free-standing wurtzite (P6_3mc) GaN(101̄0) slab with 6 cation layers, bare
functional: r2SCAN+rVV10
remark: not checked against measurements
diagonal component of the surface stress tensor along the 3.19 Å cell edge (tension positive): -1.95 N/m
surface stress f⊥ (perpendicular to the 3.19 Å cell edge, positive for tension): -1.16 N/m
magnitude of the surface shear stress along the 3.19 Å cell edge: 0.01 N/m